Computed values

According to r2SCAN meta-GGA, orthorhombic GaRu3Nb2 (Cmmm, no. 65) has a ΔHf of -0.4 eV/atom.